DFT results

rutile TiO2 in P42/mnm, +0.75% biaxial strain in the (001) plane by GFN1-xTB (tight binding) -> lowest zone-centre optic mode frequency (negative when imaginary) -174.2 cm^-1
corundum (Al2O3), under 6 GPa pressure by PBEsol -> lowest zone-centre optic mode frequency (negative when imaginary) 312.6 cm^-1, average electronic part of the relative permittivity 3.239; vs measured: Al2O3 (R-3c) at ambient pressure: electronic permittivity = 3.1 (single crystal, 300 K)
Y2Sc4AlN7 in Imm2 by PET-OMAD-S (machine-learned potential) -> lowest zone-centre optic mode frequency (negative when imaginary) -215.2 cm^-1
TiPtSi2 in Pm by PET-OMAD-S (machine-learned potential) -> lowest zone-centre optic mode frequency (negative when imaginary) 57.12 cm^-1
Na4Zn4AsP3 in P-43m by SevenNet-0 (machine-learned potential) -> lowest zone-centre optic mode frequency (negative when imaginary) -66.75 cm^-1
GeBi2Te4 in R-3m, -3% biaxial strain in the (0001) plane, other dimensions held by GFN1-xTB (tight binding) -> lowest zone-centre optic mode frequency (negative when imaginary) -150.7 cm^-1
YNbN2S in P-6m2, uniaxial [0001] strain of -0.5% by PBEsol -> lowest zone-centre optic mode frequency (negative when imaginary) 74.95 cm^-1
Pb2ZrRuO6 in Fm-3m by MACE-MPA-0 (machine-learned potential) -> lowest zone-centre optic mode frequency (negative when imaginary) -122.9 cm^-1
GeHf2N4 in Pm by MACE-MPA-0 (machine-learned potential) -> lowest zone-centre optic mode frequency (negative when imaginary) 64.85 cm^-1
wurtzite GaP in P63mc by vdW-DF-cx -> lowest zone-centre optic mode frequency (negative when imaginary) 70.51 cm^-1
B2 NiAl in Pm-3m, +1.2% uniaxial strain along [001] by PBEsol -> lowest zone-centre optic mode frequency (negative when imaginary) 301.1 cm^-1
PbHgS2 in I4/mcm by PET-OMAD-S (machine-learned potential) -> lowest zone-centre optic mode frequency (negative when imaginary) -51.76 cm^-1
HfTa3Si4 in Pmm2 by PET-MAD-S 1.6 (machine-learned potential) (remark: doubtful: it relaxed to a cell whose proportions differ from the given one's by over 8%) -> lowest zone-centre optic mode frequency (negative when imaginary) -80.37 cm^-1
Cd2ZnSeTe2 in P3m1, under biaxial strain of -0.75% in the (0001) plane by Stillinger-Weber (force field) -> lowest zone-centre optic mode frequency (negative when imaginary) 47.89 cm^-1
TiTaRu2 in P4/mmm, at 2 GPa by PBEsol -> lowest zone-centre optic mode frequency (negative when imaginary) 132.8 cm^-1
NbP in P-6m2 by MACE-MPA-0 (machine-learned potential) -> lowest zone-centre optic mode frequency (negative when imaginary) 236.1 cm^-1
Zr5SnN6 in C2/m by PET-OMat-S (machine-learned potential) -> lowest zone-centre optic mode frequency (negative when imaginary) 86.81 cm^-1
hcp Fe, uniaxial [11-20] strain of -3% by PET-OMAD-S (machine-learned potential) -> lowest zone-centre optic mode frequency (negative when imaginary) 243.8 cm^-1
cubic perovskite CaNbO3 in Pm-3m by PBE -> lowest zone-centre optic mode frequency (negative when imaginary) -90.76 cm^-1
Ca2ZrGeO6 in Amm2 by MACE-MPA-0 (machine-learned potential) (remark: doubtful: it relaxed to a cell whose proportions differ from the given one's by over 8%) -> lowest zone-centre optic mode frequency (negative when imaginary) -50.86 cm^-1
Mn3Co6Ga2Si in I4/mmm by MACE-MPA-0 (machine-learned potential) -> lowest zone-centre optic mode frequency (negative when imaginary) 139.1 cm^-1
Ru4N in Pm-3m by PET-OMat-S (machine-learned potential) -> lowest zone-centre optic mode frequency (negative when imaginary) -174.8 cm^-1
Li2ClF in P4/mmm, +3% uniaxial strain along [100], other dimensions held by PBE+D3(BJ) (remark: doubtful) -> lowest zone-centre optic mode frequency (negative when imaginary) -224.7 cm^-1
Sr2MgWO6 in I4/m, under 10 GPa pressure by PBE (remark: doubtful) -> lowest zone-centre optic mode frequency (negative when imaginary) 44.18 cm^-1
Hf3As2S3 in P-62m by PET-OMAD-S (machine-learned potential) -> lowest zone-centre optic mode frequency (negative when imaginary) 67.62 cm^-1
2H-SiC, under biaxial strain of +1.5% in the (0001) plane by EDIP (force field) -> lowest zone-centre optic mode frequency (negative when imaginary) 297.8 cm^-1
B2NP in P-6m2 by LDA -> lowest zone-centre optic mode frequency (negative when imaginary) -306.9 cm^-1
Al2PSb in R3m, -0.8% biaxial strain in the (0001) plane by PBE -> lowest zone-centre optic mode frequency (negative when imaginary) 76.90 cm^-1
SnHg3Hf4O12 in Im-3 by MACE-MPA-0 (machine-learned potential) -> lowest zone-centre optic mode frequency (negative when imaginary) -99.90 cm^-1
FeMn3Te4 in C2/m by MACE-MPA-0 (machine-learned potential) -> lowest zone-centre optic mode frequency (negative when imaginary) 24.27 cm^-1
lonsdaleite (C) in P63/mmc by LCBOP (force field) -> lowest zone-centre optic mode frequency (negative when imaginary) 699.4 cm^-1
L10 NiFe by CHGNet 0.3.0 (machine-learned potential) -> lowest zone-centre optic mode frequency (negative when imaginary) 128.8 cm^-1